Computed values

- LaScCu₂O₄ (P3̄m1): DFT (r2SCAN) atomic volume 15 Å³/atom
- Sc₂TiN₂ (Immm), same cell size and shape as Sc₂ZrN₂: DFT-PBEsol near-Fermi-level density of states (DOS, window half-width ≈ 0.2 eV) 0.637 states/eV per atom, Drude ħω_p (rms average over x, y and z) 3.752 eV, direction-averaged ρλ 12.81 10⁻¹⁶ Ω m²
- CsAuS₃ (C2/c): DFT-PBEsol lowest zone-center optical phonon frequency (negative if imaginary) 24.73 cm^-1, ε_∞ (isotropic average) 5.567, isotropically averaged refractive index n(λ → ∞) 2.359
- ordered Y₂Se₀.₅S₂.₅ (Cm): PET-OMat-S (machine-learned potential) E_f -2.1 eV atom⁻¹
- PbMg₄SeTe₄ (I4/mmm), external pressure of 6 GPa: hybrid DFT (HSE06) theoretical bandgap 0.8 eV
- InGa₂AlP₄ (I4̄): MS2 theoretical min. direct gap 1.997 eV
- Cu3Ni3Sn2 (Fmmm), +1.5% biaxial strain in the (100) plane: DFT-PBEsol lowest zone-center optical phonon frequency (negative if imaginary) 46.58 cm^-1
- BaSr2ZrAl2O9 (P-3m1), +0.5% biaxial strain in the (0001) plane: hybrid DFT (HSE06) atomic volume 12 Å³/atom
- Ti₂AlRh (P4/mmm): HSE12 near-Fermi-level density of states (DOS, window half-width ≈ 0.2 eV) 0.652 states/eV per atom, average Fermi velocity 4.672 10⁵ m/s, second-order elastic constant C11 161.4 GPa, second-order elastic constant C12 173.3 GPa, second-order elastic constant C13 146.4 GPa, second-order elastic constant C33 248.2 GPa
- La₂PdAl₆ (P3̄m1): PET-MAD-S 1.6 (machine-learned potential) atomic volume 21 Å³/atom
- TiTa₂CN₂ (P3m1): DFT (r2SCAN) E_f -1.1 eV atom⁻¹
- InGa3P3As (R3m): PET-OMAD-S (machine-learned potential) E_f -0.3 eV atom⁻¹
- Zr₃Te₂Se (R32): vdW-DF3-opt2 E_f -1.1 eV atom⁻¹
- Nb₁₀CoRh (C2/m), biaxial ε_∥ = -3%, (100) plane: DFT (r2SCAN) theoretical bandgap 0.0 eV
- MgZnY₄O₈ (F4̄3m): DFT (LDA) average electron effective mass 0.41 mₑ
- LaAg2Ga2 (I4/mmm): DFT-PBEsol K_0 88 GPa
- TeSeO₄ (Pmc2₁): r2SCAN+rVV10 E_f -1.0 eV atom⁻¹
- V₃N (P6₃22): DFT-PBEsol near-Fermi-level density of states (DOS, window half-width ≈ 0.2 eV) 1.132 states/eV per atom
- Zn₃S₂Te (Imm2): DFT-PBEsol isotropic aggregate V_S 2.487 km s⁻¹, Debye temperature from elastic constants 296.1 K
- YNiB2 (Amm2), +1.5% uniaxial strain along [100]: CHGNet 0.3.0 (machine-learned potential) (remark: without LO-TO splitting) top zone-centre optical mode 892 cm^-1
- Ir₆Zn₃ZrAl₂ (Immm), biaxial ε_∥ = +1.5%, (100) plane: DFT (r2SCAN) cell length a 4.266 Å, lattice parameter b 6.203 Å, c lattice constant 13.08 Å, ρ_calc 14.34 g/cm^3, ⟨d_NN⟩ 2.614 Å, distance from zirconium to the closest atom in its first coordination shell 2.708 Å
- Na₂CaGeCl₆ (R3): DFT (LDA) ε_∞ (isotropic average) 3.350, isotropically averaged refractive index n(λ → ∞) 1.830, birefringence Δn (n_e − n_o) 0.008
- Co₃Al (I4/mmm): HSEsol (remark: doubtful) atomic volume 11 Å³/atom
- Cd2Hg2SeS2Te (Pm), +2% uniaxial strain along [010]: optB88-vdW elastic strain energy 1.343 meV atom⁻¹, uniaxial stress (+ tensile, − compressive) 0.697 GPa